Calculated properties

[rev-vdW-DF2//r2SCAN+rVV10] bare Ru(0001) slab, reaction Ru(EtCp)(NC4H4) → C11H12NRu* + H* (by C-H scission; Ru(EtCp)(NC4H4) = (ethylcyclopentadienyl)(pyrrolyl)ruthenium) at a full inhibitor layer of (dimethylamino)trimethylsilane (bound by SiMe3(NMe2) → SiC5H14N* + ½ H2; 1.9 per nm²), 1.57 nm² cell (remark: not checked against measurements; the inhibitors move aside, over an unknown barrier): reaction energy (from the separated reactants to the adsorbed products) = -0.49 eV
[r2SCAN+rVV10//rev-vdW-DF2] loss of one H atom from adsorbed NH₂CH₂CH₂NH to the Al/Ni-terminated NiAl(110) surface, leaving NH₂CH₂CH₂N* and H* (remark: not checked against measurements): reaction energy (each species adsorbed separately) = -0.33 eV
[optB88-vdW//r2SCAN+rVV10] bare Cu(111) slab, reaction HfI4 → HfI3* + I* at a full inhibitor layer of acetic acid (bound by AcOH → C2H3O2* + ½ H2; 6.7 per nm²), 1.48 nm² cell (remark: not checked against measurements; the inhibitors move aside, over an unknown barrier): reaction energy (from the separated reactants to the adsorbed products) = -1.82 eV
[r2SCAN+rVV10] methylated amorphous SiO₂ with 2.8 Si-CH₃/nm² and 1.4 OH/nm² (model of SiOCH), reaction O-[C3H9Si]* + RuCp2 → O-Ru(C5H5)* + [C3H9Si]C5H5 (RuCp2 = bis(cyclopentadienyl)ruthenium) at a full inhibitor layer of (dimethylamino)trimethylsilane (bound by SiMe3(NMe2) + H* → SiC3H9* + C2H7N; 0.7 per nm²), 1.45 nm² cell (remark: not checked against measurements; one patch of a glass that a learned potential made; the slab may have a lower form): reaction energy (from the separated reactants to the adsorbed products) = 2.51 eV, reaction energy (from the separated reactants to the separated products) = 3.48 eV
[optB88-vdW//rev-vdW-DF2] the reaction Al(CH3)3F* + MoOF3* → Al(CH3)2F* + MoO(CH3)F3* on Mo(110) (remark: this method puts whole depositions too far uphill; a pose with a barely broken bond is lower): reaction energy (each species adsorbed separately) = -0.36 eV
[rev-vdW-DF2] *Mo(OH) → *MoO + *H on t-MoSi₂(112) (tetragonal phase, Si-terminated) (remark: this method puts whole depositions too far uphill): reaction energy (each species adsorbed separately) = -0.34 eV
[optB88-vdW//rev-vdW-DF2] Ni(CH₃N(CH₃)CHCH(CH₃)O)* → Ni* + CH₃N(CH₃)CHCH(CH₃)O* on Ni/Si-terminated NiSi(111) (remark: this method puts whole depositions too far uphill): reaction energy (each species adsorbed separately) = -0.19 eV
[optB88-vdW//rev-vdW-DF2] the reaction CCO* → CO* + C* on Rh(111) (remark: not checked against measurements): reaction energy (each species adsorbed separately) = -0.66 eV
[rev-vdW-DF2] cleavage of hydrogen from surface-bound SiHF₃, with SiF₃ and H both staying adsorbed, on TaSi₂(101̄2) terminated by silicon (remark: not checked against measurements): reaction energy (each species adsorbed separately) = -0.66 eV
[r2SCAN+rVV10] amorphous HfO₂ with 6.7 OH/nm², reaction AsH3 → AsH2* + H* (with the H going to the surface's O), 1.19 nm² cell (remark: not checked against measurements; one patch of a glass that a learned potential made; other bonds change too): reaction energy (from the separated reactants to the adsorbed products) = 0.07 eV
[r2SCAN+rVV10] amorphous MoO3 with 4.1 OH per nm² (a model of molybdenum's native oxide), reaction O-H* + MoCl5 → O-MoCl4* + HCl (with that O pulled off the surface), 1.46 nm² cell (remark: not checked against measurements; one patch of a glass that a learned potential made; other bonds change too): reaction energy (from the separated reactants to the separated products) = -0.78 eV
[RPBE//rev-vdW-DF2] the reaction SiBrN(CH3)2* → N(CH3)2* + SiBr* on Si-terminated C54-TiSi2(111) (remark: not checked against measurements): reaction energy (each species adsorbed separately) = 0.28 eV
[optB88-vdW//rev-vdW-DF2] the reaction SiHCl* → SiH* + Cl* on Si-terminated CoSi2(111) (remark: not checked against measurements): reaction energy (each species adsorbed separately) = 0.21 eV
[r2SCAN+rVV10] OH-terminated disordered RuO₂ layer on Ru(0001) at 3.8 OH/nm², modelling native ruthenium oxide, reaction Ru(tmm)(CO)3 → Ru(tmm)(CO)2* + CO (Ru(tmm)(CO)3 = tricarbonyl(trimethylenemethane)ruthenium) at a full inhibitor layer of butanethiol (bound by BuSH + OH* → C4H9S* + H2O; 3.8 per nm²), 1.57 nm² cell (remark: not checked against measurements; one patch of a glass that a learned potential made; other bonds change too): reaction energy (from the separated reactants to the separated products) = 1.73 eV
[optB88-vdW//rev-vdW-DF2] the reaction BH2* → BH* + H* on Co(0001) (remark: not checked against measurements): reaction energy (each species adsorbed separately) = -0.07 eV